Relaxed structures from a DFT study of interstitial O near the interface of amorphous HfO2 on amorphous SiO2

They can include metastable forms and reference structures, such as a clean host or a free molecule. Learned potentials proposed many of the starting structures, and made any amorphous part.

A periodic cell (Hf40O151Si35, charge +1, net moment 1 μB), relaxed in r2SCAN:
226
Lattice="11 0 0 0 11 0 0 0 24.3671" pbc="T T T"
O 6.988 3.671 0.082
Si 7.959 2.365 0.184
Hf 7.987 7.323 0.174
Hf 3.318 10.751 0.263
O 1.169 3.248 0.586
O 1.024 8.489 0.811
O 7.019 1.239 0.947
Hf 4.324 7.579 0.911
O 9.283 2.785 1.076
Hf 10.53 4.603 1.134
O 1.558 0.218 1.282
O 6.224 8.017 1.265
Hf 10.787 10.198 1.314
O 8.678 5.753 1.464
O 9.026 8.618 1.459
Hf 7.247 10.077 1.497
O 9.065 0.104 1.929
O 3.929 0.885 1.91
O 3.486 9.288 1.868
Hf 2.169 2.065 2.1
O 0.612 5.835 2.303
O 4.131 3.367 2.525
O 3.402 6.695 2.472
Hf 5.623 1.955 2.7
O 5.811 10.805 2.931
O 0.191 1.519 2.98
O 7.364 2.981 2.985
O 0.142 9.177 3.05
Hf 9.238 1.856 3.088
Hf 1.585 7.658 3.131
O 9.795 4.101 3.236
Hf 7.86 4.939 3.209
O 7.518 9.161 3.325
Hf 9.292 8.284 3.47
Hf 3.698 10.435 3.515
O 1.59 3.486 3.555
O 5.938 5.477 3.628
Hf 3.956 5.069 3.664
O 2.502 0.965 3.943
O 8.192 0.567 4.35
Hf 0.346 5.016 4.303
O 8.307 6.65 4.307
O 10.902 7.114 4.402
O 2.736 8.74 4.426
O 5.351 1.704 4.639
O 2.166 5.964 4.623
Hf 6.641 10.129 4.86
Hf 1.073 1.891 5.016
O 9.978 2.299 5.188
O 4.651 10.2 5.243
O 3.851 3.9 5.343
O 7.621 4.422 5.43
O 6.13 8.192 5.441
O 9.246 9.07 5.373
O 4.467 6.311 5.577
O 0.267 0.109 5.713
Hf 6.539 6.237 5.683
O 1.26 3.849 5.866
O 10.186 5.285 6.01
Hf 9.182 0.319 6.098
Hf 4.113 8.392 6.131
Hf 4.451 2.212 6.347
Hf 9.861 7.301 6.253
O 2.432 1.636 6.619
Hf 9.057 3.61 6.555
Hf 2.817 5.227 6.604
O 7.275 10.669 6.699
O 8.058 6.784 7.042
O 0.492 8.046 7.137
O 8.386 1.829 7.176
Hf 0.806 10.086 7.313
O 2.759 9.721 7.38
O 4.886 0.58 7.545
O 3.217 7.042 7.503
O 5.927 2.904 7.59
O 0.081 3.151 7.805
O 9.774 10.31 7.798
O 3.436 3.711 7.939
O 5.093 8.773 7.888
O 1.276 5.549 7.985
O 5.845 5.779 8.053
Hf 6.764 1 8.245
Hf 1.874 2.258 8.511
O 8.839 4.255 8.471
O 0.821 0.548 8.713
Hf 1.698 7.439 8.812
Hf 7.801 6.05 8.937
Hf 4.05 10.338 8.959
Hf 5.124 4.023 9.241
Hf 10.841 4.673 9.196
O 9.816 6.527 9.204
Hf 4.918 7.376 9.319
O 3.333 1.274 9.497
O 0.448 8.973 9.569
O 6.114 10.461 9.596
O 8.439 1.155 9.66
O 3.206 8.497 9.686
O 6.957 7.617 9.785
Hf 10.057 10.839 9.77
O 3.818 5.792 9.924
O 5.972 2.221 10.05
O 1.377 3.531 10.216
O 6.888 4.648 10.181
O 1.071 6.262 10.467
Hf 7.986 2.939 10.592
O 9.067 9.273 10.663
O 9.864 3.717 10.85
Hf 10.416 7.692 10.882
O 3.987 3.64 11.003
Hf 7.058 9.359 11.01
O 10.809 0.901 11.2
O 5.142 8.325 11.279
O 3.915 10.586 11.254
Hf 4.206 1.668 11.396
Hf 2.612 5.075 11.456
Hf 0.284 2.632 11.889
O 8.988 6.637 11.868
Si 4.198 9.3 12.195
O 7.369 10.912 12.153
O 2.372 1.892 12.319
O 7.86 2.462 12.45
O 0.38 7.905 12.551
O 5.443 1.57 12.902
O 1.064 4.368 12.947
O 3.51 5.92 12.989
O 7.286 8.21 12.971
O 2.945 8.7 13.011
Si 7.011 1.2 13.051
Si 8.417 7.048 13.304
O 5.247 9.741 13.387
Si 1.863 1.444 13.834
O 0.344 1.955 13.778
O 1.984 10.871 13.985
O 7.729 5.854 14.138
Si 0.088 7.623 14.108
Si 6.191 8.674 14.147
O 9.684 4.181 14.241
O 9.482 7.791 14.281
Si 0.28 4.582 14.413
Si 4.346 6.048 14.365
O 5.384 7.314 14.405
Si 2.326 9.366 14.372
O 7.439 0.925 14.582
O 5.09 4.616 14.583
O 0.478 6.163 14.633
O 2.829 2.177 14.878
O 0.987 8.672 14.929
Si 8.432 4.766 15.125
O 7.072 9.389 15.297
O 3.422 9.322 15.556
O 7.252 3.809 15.724
O 3.493 6.298 15.737
O 0.736 3.909 15.808
Si 7.683 10.861 15.751
Si 5.634 3.913 15.949
O 9.236 10.928 16.233
O 4.979 2.456 16.256
Si 3.427 2.013 16.371
O 9.154 5.466 16.389
O 0.335 1.46 16.833
O 3.121 0.529 16.903
Si 3.386 9.956 17.043
O 6.865 0.28 17.071
Si 0.928 2.971 17.108
O 5.101 4.829 17.197
Si 4.231 6.212 17.189
Si 10.044 0.67 17.436
O 2.532 2.946 17.353
O 5.349 7.358 17.438
O 4.793 9.845 17.748
Si 8.968 5.725 17.965
O 2.38 9.095 17.969
O 7.653 6.558 18.224
Si 6.203 10.373 18.211
O 9.194 1.804 18.258
O 3.123 6.497 18.338
O 0.197 3.482 18.471
O 10.238 6.55 18.507
Si 6.469 7.525 18.596
O 7.053 9.038 18.563
O 10.421 10.564 18.566
O 8.746 4.34 18.757
Si 2.622 7.891 19.039
Si 9.726 3.112 19.07
O 6.028 0.255 19.53
O 1.251 7.598 19.779
Si 10.706 7.226 19.889
O 5.916 7.117 20.069
Si 9.954 10.199 20.075
O 3.669 8.398 20.184
O 9.902 8.597 20.231
O 8.513 10.815 20.452
Si 7.085 0.528 20.697
O 9.698 2.9 20.696
O 7.232 2.123 20.789
O 10.493 6.161 21.1
Si 4.737 7.571 21.084
O 0.046 10.874 21.095
Si 8.367 2.891 21.634
O 3.939 6.307 21.712
O 7.81 4.355 22.03
O 6.429 10.983 22.059
O 5.424 8.521 22.228
Si 0.569 0.362 22.514
O 1.1 1.89 22.532
O 5.184 4.216 22.642
Si 10.625 6.549 22.666
O 0.963 7.521 22.702
O 2.587 4.135 22.8
Si 3.877 5.157 22.867
O 8.523 2.074 23.046
Si 6.147 9.741 23.012
O 1.713 10.264 23.073
Si 6.659 4.622 23.154
O 9.345 7.355 23.159
Si 1.993 2.828 23.543
O 6.698 6.149 23.603
O 10.433 0.328 23.724
O 10.764 5.29 23.688
Si 1.592 8.617 23.662
O 10.231 9.846 23.727
O 3.212 8.604 23.839
O 7.48 9.312 23.836
O 3.084 1.805 24.171
O 3.921 5.904 24.291
O 5.259 10.301 24.27

A periodic cell (Hf40O151Si35, charge +1, net moment 1 μB), relaxed in r2SCAN:
226
Lattice="11 0 0 0 11 0 0 0 24.3671" pbc="T T T"
Si 8.001 2.364 0.233
O 6.995 3.654 0.178
Hf 8.093 7.447 0.153
Hf 3.339 10.732 0.275
O 0.795 8.656 0.541
O 1.219 3.259 0.651
Hf 4.414 7.592 0.916
O 7.062 1.233 1
O 9.33 2.805 1.105
Hf 10.601 4.641 1.133
O 6.334 8.189 1.226
O 1.667 0.197 1.372
O 8.77 5.785 1.418
Hf 10.854 10.287 1.377
O 9.138 8.65 1.543
Hf 7.329 10.102 1.603
O 4.021 0.872 1.907
O 3.546 9.263 1.894
O 9.114 0.131 2.042
Hf 2.256 2.072 2.119
O 0.671 5.849 2.345
O 4.182 3.357 2.537
O 3.493 6.698 2.487
Hf 5.69 1.956 2.713
O 0.253 1.488 2.996
O 7.423 2.989 3.004
O 5.865 10.798 2.974
Hf 9.3 1.884 3.137
Hf 7.92 4.956 3.116
O 0.302 9.096 3.058
O 9.846 4.126 3.243
Hf 1.693 7.599 3.279
O 7.639 9.193 3.423
Hf 9.411 8.275 3.529
Hf 3.763 10.437 3.53
O 1.635 3.478 3.581
O 6 5.495 3.563
Hf 4.032 5.063 3.673
O 2.593 0.984 3.963
O 8.351 6.635 4.249
Hf 0.383 4.99 4.341
O 8.243 0.604 4.418
O 10.971 7.083 4.502
O 2.833 8.736 4.492
O 2.234 5.953 4.644
O 5.44 1.704 4.66
Hf 6.695 10.167 4.908
Hf 1.148 1.891 5.035
O 10.053 2.33 5.2
O 3.922 3.893 5.346
O 4.702 10.225 5.271
O 7.645 4.418 5.414
O 6.194 8.219 5.447
O 9.375 9.036 5.442
O 4.559 6.302 5.569
Hf 6.631 6.255 5.608
O 0.337 0.113 5.731
O 1.336 3.849 5.889
Hf 9.261 0.309 6.136
O 10.226 5.262 6.055
Hf 4.203 8.399 6.158
Hf 4.524 2.206 6.359
Hf 9.949 7.285 6.359
Hf 9.061 3.611 6.546
O 2.503 1.628 6.63
Hf 2.904 5.218 6.623
O 7.36 10.645 6.748
O 8.085 6.766 7.028
O 8.461 1.816 7.2
O 0.609 8.045 7.166
Hf 0.897 10.083 7.325
O 2.849 9.74 7.386
O 3.291 7.044 7.5
O 4.963 0.583 7.559
O 6.005 2.904 7.6
O 0.144 3.13 7.81
O 9.86 10.291 7.82
O 3.508 3.697 7.941
O 5.17 8.771 7.919
O 1.35 5.535 7.979
O 5.875 5.764 8.113
Hf 6.834 0.998 8.271
Hf 1.935 2.251 8.518
O 8.878 4.247 8.469
O 0.901 0.534 8.731
Hf 1.778 7.418 8.835
Hf 7.836 6.038 8.934
Hf 4.118 10.345 8.975
O 9.87 6.548 9.11
Hf 5.187 4.013 9.245
Hf 10.883 4.663 9.166
Hf 4.968 7.367 9.334
O 3.404 1.283 9.507
O 0.518 8.952 9.59
O 6.174 10.466 9.608
O 8.508 1.144 9.678
O 3.261 8.508 9.69
O 7.013 7.61 9.789
Hf 10.127 10.824 9.786
O 3.793 5.807 9.896
O 6.038 2.214 10.059
O 1.421 3.521 10.211
O 6.946 4.641 10.203
O 1.073 6.226 10.447
Hf 8.038 2.932 10.606
O 9.124 9.261 10.665
O 9.912 3.722 10.834
Hf 10.459 7.668 10.858
O 4.045 3.643 10.99
Hf 7.116 9.351 11.008
O 10.882 0.892 11.203
O 5.19 8.326 11.271
O 3.967 10.595 11.257
Hf 4.25 1.677 11.413
Hf 2.625 5.05 11.41
O 9.023 6.606 11.829
Hf 0.315 2.634 11.888
O 7.425 10.903 12.149
Si 4.246 9.302 12.187
O 2.413 1.917 12.325
O 7.924 2.449 12.464
O 0.436 7.857 12.522
O 5.502 1.567 12.907
O 3.547 5.947 12.879
O 7.315 8.181 12.933
O 1.061 4.366 12.958
O 2.991 8.706 12.999
Si 7.07 1.185 13.053
Si 8.454 7.028 13.266
O 5.298 9.729 13.38
Si 1.884 1.457 13.833
O 0.353 1.928 13.764
O 2.058 10.888 13.98
O 7.741 5.856 14.109
Si 0.127 7.614 14.083
Si 6.227 8.634 14.118
O 9.665 4.175 14.241
O 9.516 7.794 14.226
Si 4.341 6.045 14.271
Si 0.263 4.579 14.416
O 5.406 7.284 14.375
Si 2.381 9.374 14.361
O 5.045 4.598 14.514
O 7.503 0.883 14.575
O 0.468 6.158 14.651
O 2.796 2.245 14.883
O 1.03 8.676 14.887
Si 8.402 4.756 15.112
O 7.123 9.315 15.271
O 3.48 9.341 15.549
O 3.39 6.31 15.566
O 7.185 3.831 15.703
O 0.693 3.893 15.81
Si 7.642 10.81 15.753
Si 5.562 3.938 15.912
O 4.909 2.496 16.289
Si 3.354 2.046 16.387
O 9.103 5.431 16.402
O 9.139 10.895 16.378
O 3.026 0.541 16.835
O 6.643 0.206 16.941
O 0.229 1.473 16.905
Si 3.299 9.974 17.034
Si 0.834 2.987 17.137
O 4.978 4.903 17.104
Si 4.032 6.231 17.057
O 2.44 2.938 17.394
O 5.043 7.457 17.393
Si 9.953 0.685 17.542
O 2.198 9.075 17.8
Si 8.716 5.734 17.936
O 7.316 6.481 17.966
O 4.577 9.939 17.969
O 2.822 6.426 18.116
Si 6.072 10.4 18.198
O 9.083 1.836 18.319
O 0.061 3.561 18.453
Si 6.242 7.524 18.485
O 6.878 9.022 18.52
O 9.828 6.686 18.57
O 10.344 10.615 18.7
O 8.569 4.367 18.779
Si 2.358 7.827 18.828
Si 9.606 3.177 19.088
O 6.069 0.419 19.421
O 0.982 7.613 19.565
Si 10.473 7.277 19.907
O 5.735 7.074 19.964
O 3.4 8.233 19.993
Si 9.858 10.256 20.207
O 9.755 8.654 20.376
O 8.415 10.889 20.546
Si 7.008 0.652 20.683
O 9.64 2.988 20.715
O 7.173 2.235 20.867
Si 4.49 7.501 20.91
O 10.43 6.176 21.103
O 10.926 10.901 21.244
Si 8.349 2.956 21.704
O 3.836 6.23 21.659
O 5.002 8.648 21.944
O 6.199 0.083 21.958
O 7.834 4.417 22.171
O 1.019 1.875 22.649
O 1.09 7.5 22.572
Si 0.468 0.336 22.687
O 5.213 4.272 22.719
Si 10.732 6.55 22.652
Si 5.852 9.744 22.731
O 2.603 4.091 22.832
Si 3.857 5.151 22.881
O 7.228 8.855 23
O 1.772 10.274 23.003
O 8.537 2.081 23.082
O 9.517 7.402 23.225
Si 6.671 4.666 23.291
Si 1.626 8.646 23.548
Si 1.979 2.801 23.583
O 10.895 5.296 23.675
O 6.703 6.171 23.807
O 10.504 0.055 23.92
O 3.202 8.582 23.922
O 8.017 9.601 23.974
O 3.088 1.786 24.204
O 5.262 10.217 24.16
O 3.898 5.96 24.273

A periodic cell (Hf40O151Si35, charge +1, net moment 1 μB), relaxed in r2SCAN:
226
Lattice="11 0 0 0 11 0 0 0 24.3671" pbc="T T T"
Si 7.725 2.268 0.024
Hf 8.034 7.476 0.141
Hf 3.291 10.796 0.208
O 0.72 8.829 0.495
O 1.301 3.25 0.582
O 6.855 1.186 0.85
Hf 4.302 7.644 0.907
O 9.067 2.852 0.984
O 8.787 4.325 1.027
Hf 10.864 4.659 1.105
O 1.624 0.324 1.24
O 6.204 8.095 1.188
O 9.05 8.972 1.285
Hf 7.22 10.131 1.44
Hf 10.754 10.474 1.378
O 8.934 0.343 1.911
O 3.971 0.899 1.894
O 8.737 6.503 1.888
O 3.385 9.283 1.923
Hf 2.228 2.07 2.148
O 0.772 5.889 2.31
O 4.119 3.389 2.541
O 3.463 6.719 2.506
Hf 5.625 1.981 2.708
O 0.132 1.407 2.886
O 7.376 2.998 2.943
O 0.16 9.107 2.949
O 5.854 10.804 2.956
Hf 7.966 5.002 3.136
Hf 9.194 1.899 3.19
O 9.876 4.109 3.238
Hf 9.291 8.141 3.217
O 7.558 9.101 3.218
Hf 1.651 7.689 3.266
Hf 3.777 10.448 3.525
O 1.518 3.414 3.559
O 6.022 5.461 3.614
Hf 4.044 5.113 3.69
O 2.499 0.928 3.933
O 8.187 0.572 4.381
Hf 0.38 5.008 4.353
O 8.344 6.617 4.439
O 10.912 7.095 4.368
O 2.778 8.768 4.522
O 5.289 1.718 4.617
O 2.202 5.964 4.654
Hf 6.755 10.003 4.839
Hf 1.099 1.856 5.042
O 10.023 2.266 5.2
O 4.763 10.148 5.232
O 3.846 3.88 5.331
O 9.174 9.054 5.259
O 7.665 4.348 5.423
O 6.19 8.117 5.455
O 4.522 6.266 5.574
O 0.291 0.059 5.696
Hf 6.614 6.156 5.705
O 1.29 3.83 5.89
O 10.211 5.268 6.021
Hf 9.208 0.263 6.1
Hf 4.193 8.361 6.145
Hf 9.796 7.331 6.152
Hf 4.467 2.203 6.364
O 2.444 1.608 6.616
Hf 9.094 3.583 6.576
Hf 2.853 5.198 6.621
O 7.3 10.619 6.701
O 8.086 6.74 7.085
O 0.473 8.008 7.093
O 8.424 1.785 7.172
Hf 0.832 10.031 7.295
O 2.785 9.689 7.391
O 4.898 0.556 7.542
O 3.253 7.017 7.498
O 5.961 2.876 7.589
O 0.099 3.129 7.8
O 9.793 10.241 7.78
O 3.466 3.666 7.937
O 5.129 8.747 7.905
O 1.311 5.516 7.994
O 5.869 5.736 8.075
Hf 6.788 0.955 8.226
Hf 1.886 2.223 8.52
O 8.855 4.217 8.486
O 0.824 0.52 8.68
Hf 1.707 7.415 8.782
Hf 7.828 6.016 8.974
Hf 4.07 10.309 8.964
Hf 10.862 4.651 9.203
Hf 5.15 3.993 9.252
O 9.831 6.477 9.257
Hf 4.935 7.342 9.331
O 3.341 1.243 9.498
O 0.465 8.942 9.55
O 6.137 10.437 9.594
O 8.456 1.111 9.652
O 3.219 8.46 9.682
O 6.973 7.588 9.798
Hf 10.078 10.805 9.751
O 3.844 5.751 9.923
O 5.986 2.186 10.053
O 1.394 3.504 10.211
O 6.909 4.608 10.204
O 1.103 6.244 10.458
Hf 8.003 2.895 10.59
O 9.091 9.249 10.664
O 9.88 3.684 10.848
Hf 10.44 7.667 10.886
O 4.002 3.61 11.006
Hf 7.08 9.336 11.009
O 10.837 0.871 11.175
O 3.933 10.563 11.243
O 5.158 8.302 11.275
Hf 4.227 1.644 11.398
Hf 2.622 5.05 11.448
Hf 0.297 2.601 11.882
O 8.998 6.625 11.873
Si 4.21 9.277 12.184
O 7.38 10.884 12.161
O 2.382 1.873 12.31
O 7.883 2.427 12.452
O 0.4 7.858 12.557
O 5.46 1.549 12.907
O 1.054 4.348 12.944
O 3.512 5.905 12.975
O 7.291 8.196 12.973
O 2.942 8.681 12.979
Si 7.028 1.173 13.058
Si 8.423 7.036 13.306
O 5.249 9.722 13.382
Si 1.87 1.429 13.825
O 0.346 1.929 13.769
O 1.987 10.855 13.967
O 7.726 5.847 14.138
Si 0.095 7.593 14.114
Si 6.191 8.656 14.145
O 9.671 4.168 14.259
O 9.489 7.777 14.282
Si 2.325 9.347 14.339
Si 0.272 4.557 14.413
Si 4.34 6.035 14.354
O 5.381 7.297 14.4
O 7.454 0.9 14.59
O 5.083 4.606 14.581
O 0.475 6.136 14.651
O 2.831 2.18 14.859
O 0.996 8.653 14.918
Si 8.422 4.764 15.136
O 7.07 9.365 15.301
O 3.437 9.309 15.506
O 7.239 3.815 15.742
O 3.466 6.289 15.712
O 0.727 3.871 15.801
Si 7.691 10.832 15.759
Si 5.619 3.913 15.954
O 9.243 10.887 16.246
O 4.977 2.449 16.253
Si 3.423 2.012 16.354
O 9.129 5.481 16.399
O 3.112 0.523 16.857
O 0.335 1.426 16.853
Si 3.374 9.952 16.985
O 6.875 0.253 17.079
Si 0.921 2.944 17.107
O 5.055 4.824 17.193
Si 4.185 6.207 17.173
O 2.526 2.931 17.347
O 5.304 7.351 17.42
Si 10.028 0.655 17.451
O 4.776 9.829 17.69
O 2.335 9.108 17.884
Si 8.921 5.738 17.974
O 9.162 1.822 18.208
O 7.577 6.521 18.237
Si 6.167 10.359 18.2
O 3.067 6.514 18.308
O 0.188 3.472 18.461
O 10.159 6.607 18.515
Si 6.404 7.508 18.596
O 6.994 9.019 18.591
O 10.369 10.592 18.631
O 8.741 4.349 18.768
Si 9.71 3.106 19.043
Si 2.566 7.927 18.974
O 5.931 0.268 19.494
O 1.191 7.665 19.711
Si 10.659 7.274 19.887
O 5.819 7.097 20.059
O 3.622 8.473 20.097
Si 9.863 10.237 20.133
O 9.849 8.628 20.285
O 8.379 10.803 20.438
Si 6.971 0.553 20.672
O 7.159 2.148 20.748
O 9.671 2.851 20.662
Si 4.635 7.624 21.032
O 10.507 6.186 21.094
O 10.861 10.95 21.2
Si 8.337 2.864 21.583
O 3.745 6.432 21.672
O 6.277 0.041 22.035
O 7.857 4.338 22.029
O 5.355 8.537 22.19
O 5.206 4.474 22.412
O 1.021 7.638 22.542
Si 0.418 0.417 22.632
O 1.003 1.949 22.583
Si 10.725 6.629 22.637
O 2.626 4.152 22.777
Si 3.844 5.261 22.798
O 1.727 10.373 22.935
O 8.466 1.984 22.978
Si 6.078 9.761 22.969
Si 6.654 4.646 23.086
O 9.435 7.386 23.178
Si 2.056 2.81 23.478
Si 1.556 8.775 23.517
O 0.014 5.434 23.711
O 7.468 9.368 23.711
O 6.869 6.073 23.752
O 10.447 0.175 23.872
O 3.142 8.671 23.868
O 3.184 1.779 23.998
O 6.685 3.481 24.238
O 3.953 5.98 24.237
O 5.229 10.25 24.281

A periodic cell (Hf40O151Si35, charge +2), relaxed in r2SCAN:
226
Lattice="11 0 0 0 11 0 0 0 24.3671" pbc="T T T"
O 0.334 9.135 0.023
O 7.039 3.689 0.117
Si 7.977 2.361 0.219
Hf 8.039 7.314 0.193
Hf 3.357 10.865 0.219
O 1.27 3.244 0.564
O 6.977 1.245 0.93
Hf 4.321 7.682 0.915
O 1.609 0.386 1.098
O 9.312 2.763 1.111
Hf 10.596 4.601 1.168
O 6.24 7.989 1.282
O 9.007 8.691 1.441
O 8.754 5.804 1.519
Hf 7.245 10.036 1.515
Hf 10.85 10.602 1.663
O 4.003 0.891 1.846
O 8.972 0.185 1.946
O 3.356 9.296 1.935
Hf 2.317 2.181 2.097
O 0.671 5.842 2.28
O 4.128 3.362 2.517
O 3.503 6.711 2.486
Hf 5.666 1.935 2.709
O 0.315 9.059 2.804
O 5.829 10.764 2.941
O 0.086 1.185 2.968
O 7.361 3.008 3.004
Hf 9.186 1.91 3.187
O 9.819 4.088 3.253
Hf 7.917 4.975 3.28
Hf 1.747 7.585 3.308
O 7.567 9.122 3.339
O 1.419 3.378 3.396
Hf 9.349 8.23 3.416
Hf 3.75 10.456 3.55
Hf 4.069 5.097 3.722
O 6.013 5.497 3.676
O 2.514 0.988 3.87
Hf 0.388 4.974 4.349
O 8.41 6.662 4.342
O 8.171 0.588 4.377
O 10.983 7.12 4.412
O 2.771 8.769 4.527
O 5.305 1.662 4.614
O 2.228 5.94 4.579
Hf 6.688 10.057 4.901
Hf 1.14 1.932 5.054
O 10.029 2.296 5.177
O 3.889 3.86 5.311
O 9.348 9.098 5.278
O 4.708 10.16 5.259
O 7.701 4.43 5.468
O 6.176 8.132 5.488
O 4.49 6.264 5.597
O 0.321 0.13 5.744
O 1.296 3.864 5.809
Hf 6.559 6.183 5.828
O 10.209 5.304 6.03
Hf 9.229 0.303 6.105
Hf 9.878 7.306 6.24
Hf 4.151 8.355 6.192
Hf 4.47 2.196 6.376
O 2.446 1.635 6.629
Hf 9.147 3.595 6.639
Hf 2.774 5.135 6.619
O 7.326 10.621 6.715
O 8.105 6.825 7.091
O 0.507 8.016 7.142
O 8.4 1.814 7.152
Hf 0.845 10.054 7.326
O 2.802 9.72 7.377
O 4.916 0.556 7.545
O 3.166 7.008 7.46
O 5.95 2.894 7.582
O 9.801 10.292 7.789
O 3.456 3.672 7.931
O 5.112 8.736 7.924
O 0 3.065 7.979
O 1.286 5.479 8.043
O 5.898 5.781 8.015
Hf 6.788 0.986 8.256
Hf 1.832 2.25 8.538
O 8.808 4.253 8.512
O 0.868 0.495 8.731
Hf 1.701 7.388 8.829
Hf 7.836 6.067 8.986
Hf 4.058 10.332 8.976
Hf 5.14 4.005 9.251
Hf 10.84 4.63 9.262
O 9.839 6.503 9.251
Hf 4.928 7.363 9.378
O 3.341 1.267 9.489
O 0.462 8.944 9.566
O 6.121 10.457 9.609
O 8.453 1.154 9.659
O 3.212 8.47 9.679
O 6.959 7.616 9.824
Hf 10.074 10.838 9.77
O 3.83 5.765 9.908
O 5.989 2.215 10.033
O 6.873 4.662 10.198
O 1.39 3.512 10.271
O 1.097 6.255 10.517
Hf 7.978 2.943 10.599
O 9.079 9.282 10.671
O 9.85 3.717 10.91
Hf 10.433 7.695 10.905
O 4 3.629 11
Hf 7.072 9.364 11.035
O 10.826 0.902 11.193
O 5.138 8.323 11.299
O 3.893 10.568 11.251
Hf 4.164 1.658 11.399
Hf 2.612 5.054 11.475
Hf 0.267 2.622 11.934
O 8.98 6.654 11.876
Si 4.184 9.295 12.208
O 7.366 10.92 12.171
O 2.361 1.886 12.345
O 7.832 2.472 12.456
O 0.37 7.913 12.583
O 5.411 1.568 12.885
Si 6.978 1.213 13.05
O 1.075 4.354 12.981
O 3.519 5.914 12.991
O 7.28 8.219 12.992
O 2.932 8.687 13.02
Si 8.408 7.05 13.317
O 5.23 9.746 13.395
O 0.333 1.928 13.811
Si 1.859 1.435 13.863
O 1.998 10.864 14.003
O 7.723 5.843 14.136
Si 0.074 7.621 14.137
O 9.685 4.173 14.25
Si 6.174 8.68 14.159
O 9.467 7.782 14.307
Si 0.279 4.581 14.438
Si 4.346 6.044 14.372
O 5.378 7.315 14.419
Si 2.315 9.353 14.382
O 7.356 0.959 14.593
O 5.088 4.613 14.595
O 0.473 6.161 14.658
O 2.816 2.187 14.899
O 0.973 8.674 14.954
Si 8.426 4.756 15.124
O 7.038 9.41 15.313
O 3.413 9.302 15.564
O 7.248 3.806 15.738
O 3.482 6.291 15.74
Si 7.636 10.891 15.745
O 0.721 3.904 15.837
Si 5.63 3.912 15.962
O 9.203 10.985 16.167
O 4.97 2.459 16.277
Si 3.418 2.016 16.389
O 9.149 5.459 16.39
O 3.112 0.526 16.906
O 0.322 1.449 16.863
Si 3.371 9.954 17.04
O 6.854 0.307 17.092
Si 0.917 2.963 17.132
O 5.096 4.833 17.209
Si 4.221 6.21 17.189
Si 9.992 0.682 17.4
O 2.52 2.935 17.383
O 5.332 7.363 17.438
O 4.781 9.832 17.737
Si 8.953 5.73 17.959
O 2.359 9.107 17.978
O 7.637 6.562 18.212
Si 6.177 10.386 18.207
O 9.165 1.81 18.256
O 3.114 6.503 18.342
O 0.184 3.469 18.499
O 10.212 6.582 18.496
O 7.051 9.059 18.542
O 10.271 10.507 18.494
Si 6.466 7.547 18.572
O 8.743 4.357 18.777
Si 2.603 7.895 19.03
Si 9.703 3.11 19.074
O 5.947 0.25 19.536
O 1.232 7.606 19.782
Si 10.686 7.231 19.88
Si 9.829 10.197 20.009
O 5.934 7.174 20.066
O 3.638 8.404 20.197
O 9.909 8.611 20.28
O 8.384 10.735 20.47
Si 6.98 0.492 20.727
O 9.652 2.863 20.698
O 7.173 2.074 20.869
O 10.877 0.043 20.962
O 10.465 6.143 21.079
Si 4.723 7.558 21.053
O 3.941 6.265 21.628
Si 8.343 2.849 21.658
O 7.796 4.318 22.043
O 6.3 10.928 22.08
Si 0.545 0.469 22.321
O 5.326 8.451 22.298
O 1.013 1.982 22.526
Si 10.656 6.493 22.643
O 1.032 7.459 22.602
O 1.737 10.348 22.624
O 5.179 4.242 22.735
O 2.587 4.195 22.783
Si 3.881 5.207 22.856
Si 6.121 9.661 23.028
O 8.553 2.045 23.082
Si 6.68 4.625 23.187
O 9.434 7.352 23.197
Si 1.555 8.803 23.235
Si 2.03 2.859 23.49
O 10.264 9.717 23.539
O 10.481 0.147 23.642
O 6.761 6.157 23.602
O 10.816 5.263 23.689
O 7.496 9.285 23.799
O 3.184 1.807 23.943
O 2.959 8.743 23.97
O 3.9 6.069 24.221
O 5.235 10.118 24.341
